N1 Sc1 [Fm-3m], +2% [111] uniaxial strain; LDA; electronic density of states near the Fermi level (within about 0.2 eV): 0.034 states/eV per atom; E_strain: 5.443 meV atom⁻¹; axial stress under uniaxial loading (tensile positive): 8.367 GPa
C1 N3 Ti4 [Pm-3m], +1% [110] uniaxial strain; rVV10; electronic density of states near the Fermi level (within about 0.2 eV): 0.375 states/eV per atom
Cu4 Mg1 O5 [R-3m]; PBEsol; electronic density of states near the Fermi level (within about 0.2 eV): 0.731 states/eV per atom; largest local magnetic moment (spin contribution): 0.000 Bohr magnetons
CsCl-type RuTi; PBEsol; electronic density of states near the Fermi level (within about 0.2 eV): 0.254 states/eV per atom; ⟨vF⟩: 7.363 10⁵ m/s; Tm: 2496 K [experiment: melting point = 2130 °C (B2, congruent, approximate)]
HfSTe [P3m1]; LDA; electronic density of states near the Fermi level (within about 0.2 eV): 0.254 states/eV per atom; ⟨vF⟩: 4.306 10⁵ m/s
C1 N1 Zr2 [R-3m]; PBE; electronic density of states near the Fermi level (within about 0.2 eV): 0.250 states/eV per atom; ⟨vF⟩: 8.167 10⁵ m/s
D023 ZrAl3, pressure: 8 GPa; PBE; electronic density of states near the Fermi level (within about 0.2 eV): 0.256 states/eV per atom
Mn2STe [R-3m]; PBE (remark: doubtful); electronic density of states near the Fermi level (within about 0.2 eV): 0.225 states/eV per atom
In1 Se3 Tl1 [R3m]; LDA (remark: doubtful); electronic density of states near the Fermi level (within about 0.2 eV): 0.215 states/eV per atom
Ge5 Si2 Sn1 [R3m], (0001)-plane biaxial strain: +0.75%; PBE; electronic density of states near the Fermi level (within about 0.2 eV): 0.047 states/eV per atom; E_strain: 1.118 meV atom⁻¹; mean in-plane stress σ∥ (positive = tensile): 1.057 GPa
hcp Ru [P63/mmc]; r2SCAN; electronic density of states near the Fermi level (within about 0.2 eV): 0.786 states/eV per atom; ⟨vF⟩: 6.678 10⁵ m/s
NiCu3Al4 [Pmmm], +2.4% uniaxial strain along [100]; PW91 (remark: doubtful: the k-mesh, or the interpolation on it, may be too coarse); electronic density of states near the Fermi level (within about 0.2 eV): 0.220 states/eV per atom
Hf2ZrTiN4 [P2/m], -1% biaxial strain in the (001) plane; PBEsol; electronic density of states near the Fermi level (within about 0.2 eV): 0.375 states/eV per atom; E_strain: 3.371 meV atom⁻¹; mean in-plane stress σ∥ (positive = tensile): -4.858 GPa
P1 W1 [P-6m2], -2% [11-20] uniaxial strain; PBE; electronic density of states near the Fermi level (within about 0.2 eV): 0.388 states/eV per atom; ⟨vF⟩: 6.733 10⁵ m/s; E_strain: 5.404 meV atom⁻¹; axial stress under uniaxial loading (tensile positive): -5.915 GPa
Co1 Ru1 Si4 [R-3m], pressure: 4 GPa; PBEsol; electronic density of states near the Fermi level (within about 0.2 eV): 0.351 states/eV per atom
As1 Ta1 [P63/mmc]; PBEsol; electronic density of states near the Fermi level (within about 0.2 eV): 0.296 states/eV per atom; ⟨vF⟩: 3.753 10⁵ m/s; VRH shear modulus G: 111.3 GPa; E_VRH: 278.9 GPa; relative energy vs. the I41md polymorph: 79.22 meV atom⁻¹
Ce1 Zr1 [R-3m], (0001)-plane biaxial strain: +0.5%; revTPSS; electronic density of states near the Fermi level (within about 0.2 eV): 2.229 states/eV per atom; ⟨vF⟩: 2.832 10⁵ m/s
Co3 Ge2 Nb3 Si1 [P-6]; PBE; electronic density of states near the Fermi level (within about 0.2 eV): 0.860 states/eV per atom; spin polarization P close to the Fermi level: -18.60 %; largest local magnetic moment (spin contribution): 0.200 Bohr magnetons
Ti [Im-3m]; WC; electronic density of states near the Fermi level (within about 0.2 eV): 2.171 states/eV per atom; ⟨vF⟩: 3.079 10⁵ m/s
orthorhombic PtSi [Pnma]; PBEsol; electronic density of states near the Fermi level (within about 0.2 eV): 0.244 states/eV per atom
Al2 Cu1 Ir1 [P4/mmm], (100)-plane biaxial strain: -2%; PBE; electronic density of states near the Fermi level (within about 0.2 eV): 0.313 states/eV per atom; E_strain: 7.506 meV atom⁻¹; mean in-plane stress σ∥ (positive = tensile): -4.223 GPa
Au1 Sc1 Zn1 [Cmcm]; PBE; electronic density of states near the Fermi level (within about 0.2 eV): 0.415 states/eV per atom
rock-salt NiO, (001)-plane biaxial strain: +2.4%; PBE (remark: not the ground state; doubtful); electronic density of states near the Fermi level (within about 0.2 eV): 1.000 states/eV per atom; ⟨vF⟩: 3.889 10⁵ m/s; largest local magnetic moment (spin contribution): 0.000 Bohr magnetons; E_strain: 39.97 meV atom⁻¹; mean in-plane stress σ∥ (positive = tensile): 7.976 GPa; spin polarization P close to the Fermi level: 0.75 % [experiment: unstrained NiO (Fm-3m): ordered moment = 2 μB (for Ni, bulk)]
Al1 Li2 Zn1 [Fm-3m]; PBEsol; electronic density of states near the Fermi level (within about 0.2 eV): 0.267 states/eV per atom
N3 Sc2 Y1 [P-3m1], under biaxial strain of +1% in the (0001) plane, other dimensions fixed; LDA; electronic density of states near the Fermi level (within about 0.2 eV): 0.029 states/eV per atom
C1 Cr2 Cu2 [P4/mmm]; WC (remark: not the ground state; doubtful); electronic density of states near the Fermi level (within about 0.2 eV): 0.540 states/eV per atom; spin polarization P close to the Fermi level: -23.94 %; largest local magnetic moment (spin contribution): 3.097 Bohr magnetons
As1 Cl1 Ga2 [Pmn21], +2.25% [001]/[010] shear strain; PBEsol; electronic density of states near the Fermi level (within about 0.2 eV): 0.056 states/eV per atom; E_strain: 0.961 meV atom⁻¹; shear stress component: 0.649 GPa
CoNiSi2Bi2 [R3m]; r2SCAN; electronic density of states near the Fermi level (within about 0.2 eV): 0.489 states/eV per atom
westerveldite (FeAs), (100)-plane biaxial strain: -1.5%; PBE (remark: doubtful); electronic density of states near the Fermi level (within about 0.2 eV): 0.195 states/eV per atom
Mo2 Si4 Ti1 Zr1 [Pmm2]; PBEsol; electronic density of states near the Fermi level (within about 0.2 eV): 0.508 states/eV per atom
Co3 La1 Pb2 [P6/mmm], pressure: 3 GPa; optB88-vdW (remark: doubtful); electronic density of states near the Fermi level (within about 0.2 eV): 0.633 states/eV per atom
I2 Se1 Si1 [C2/m]; PBE; electronic density of states near the Fermi level (within about 0.2 eV): 0.438 states/eV per atom